Calculated properties

Compound  System  Theory  Remark  Result
amorphous phase of GeS₂  reaction Ge-S + H2S → Ge-SH + H-S of one molecule with one Ge-S bond, Ge–S site (2.42 Å, chosen for a low product energy), product: attacked Ge bonded to 2 S, leaving S to 2 Ge, angle 89° relative to the bond  r²SCAN+rVV10  a learned potential made the glass; other bonds change too; the search may have missed a lower form  atoms-in-molecules (AIM) charge on the Ge undergoing attack 0.71 e; Bader effective charge of the departing S atom -0.37 e; Bader charge of the sulfur from the molecule -0.41 e; partial charge (Bader) on the transferred H 0.04 e
amorphous phase of GeSe  reaction Ge-Ge + H2O → Ge-OH + H-Ge of one molecule with one Ge-Ge bond, at one 2.65 Å bond picked for a low transition state, with the attacked Ge bonded to 2 Se and 2 Ge, and the leaving Ge to 2 Se and 2 Ge at angles of 99°, 108° and 140° to the bond, in the product  r²SCAN+rVV10  a learned potential made the glass  atoms-in-molecules (AIM) charge on the Ge undergoing attack 0.95 e; Bader effective charge of the departing Ge atom 0.73 e; Bader charge of the oxygen from the molecule -1.27 e; partial charge (Bader) on the transferred H -0.06 e